Simulation summary

r2SCAN+rVV10 run on Cu16Cd8HfSn7Te32 (I-42m) finished: total magnetic moment per atom = 0.0 Bohr magnetons per atom
r2SCAN meta-GGA run on ZnZrNb₂O₈ (No. 15) finished: total magnetic moment per atom = 0.0 Bohr magnetons per atom